Simulation summary

CoNiAl2 in Fm-3m by r2SCAN -> mean energy of a set of vacancies 1.66 eV
La3Ge5 in P-62c by r2SCAN -> mean energy of a set of vacancies 1.33 eV
L12 YAl3 by r2SCAN -> mean energy of a set of vacancies 1.30 eV
TaCoSi in Pnma by r2SCAN -> mean energy of a set of vacancies 2.76 eV
Ho3Pd2Ge3 in Cmcm by r2SCAN -> mean energy of a set of vacancies 1.62 eV
TiTaMo4 in Cmmm by r2SCAN -> mean energy of a set of vacancies 3.86 eV
CaRu2Ge2 in Fddd by r2SCAN -> mean energy of a set of vacancies 2.40 eV
Tb3Cu3AlSi2 in Cmc21 by r2SCAN -> mean energy of a set of vacancies 2.04 eV
YGe in Pnma by r2SCAN -> mean energy of a set of vacancies 1.93 eV
Ni2Si in P-62m by r2SCAN -> mean energy of a set of vacancies 1.15 eV
Zr4CuAl7 in P2/m by r2SCAN -> mean energy of a set of vacancies 2.18 eV
CaGe2 in P-3m1 by r2SCAN -> mean energy of a set of vacancies 0.71 eV